Calculated properties

At the LDA level, Ti4VN4 (space group I4/m, #87) (remark: doubtful: it includes the strain energy of another functional's geometry) shows an E_f of -1.9 eV atom⁻¹. At the HSE06 level, the (100) surface of Hf3Si2 (space group P4/mbm) (14.0 Å film) shows a work function Φ of 3.9 eV. According to HSE12s, the (100) surface of U2W (space group I4/mmm, #139) (5.1 Å film) (remark: doubtful: it includes the strain energy of another functional's geometry) has a specific surface energy of 2.3 J m-2. At the HSE06 level, a neutral S-site vacancy (V(S)) in Al2SSe2 (space group Imm2, #44) (45-atom cell, from the pure elements) shows a formation enthalpy of 2.6 eV. According to r²SCAN, Nb5Pt3O (space group P63/mcm, #193) has a lattice parameter a of 8.003 Å and a c of 5.027 Å. At the r²SCAN level, In replacing Mn (In(Mn)) in Heusler MnCo2Si (1 in 8) shows a ΔE_sub of 2.7 eV. According to r²SCAN, LaNi2SbC (space group Cmcm, #63) has an E_f of -0.4 eV atom⁻¹. According to PBEsol, the (100) surface of ZrTi2SiO8 (space group Cmmm) (9.5 Å film) has an ionization potential (IP) of 6.9 eV. At the PBEsol level, TiAgAuGa (space group P4/nmm, #129) shows an electronic density of states near the Fermi level (within about 0.4 eV) of 0.677 states/eV per atom, a spin polarization P close to the Fermi level of 0.34 %, a maximum local spin moment of 0.693 Bohr magnetons and an excess enthalpy over a mechanical mixture of P4/mmm TiAu2Ga and P4/mmm TiAg2Ga of -15.26 meV atom⁻¹. According to HISS+SOC, an atomically thin sheet of Ag2HfCl6 (space group P-31m, #162) (2 layers) has an EA of 3.7 eV. According to LDA, Mg substituting for Ni (site 1 of 2) in alpha-NiMoO4 (space group C2/m) (1 in 4) has a net μ_spin per cell of 6 Bohr magnetons and a maximum local spin moment of 1.450 Bohr magnetons. At the r²SCAN+rVV10 level, Ag substituting for Mn in HMnNiO3 (space group Cmc21) (1 in 4) shows a net μ_spin per cell of 4 Bohr magnetons and a maximum local spin moment of 3.356 Bohr magnetons. According to BEEF-vdW, Au replacing Rh (Au(Rh)) in CaRh2P2 (space group I4/mmm, #139) (1 in 10) has an electronic density of states near the Fermi level (within about 0.4 eV) of 0.506 states/eV per atom. At the HISS level, a neutral O vacancy (site 3 of 3) in K2CO3 (space group P21/c) (24-atom cell) shows a calculated largest energy gap near the Fermi level of 4.679 eV and a calculated E_gap (HOMO-LUMO) of 4.679 eV. At the r²SCAN level, Ca3SeC3 (space group P-6m2) shows an absorption edge at α = 10 μm⁻¹ of 2.288 eV, a reflectance R at λ = 589 nm of 24.37 %, an optical constant n at 589 nm of 2.950, an extinction coefficient k at 589 nm of 0.024, an optical constant n at 193 nm of 2.069 and an extinction coefficient k at 193 nm of 1.492. At the PBEsol level, Au2Ag4InSn3 (space group Amm2, #38) shows an E_f of 0.0 eV atom⁻¹.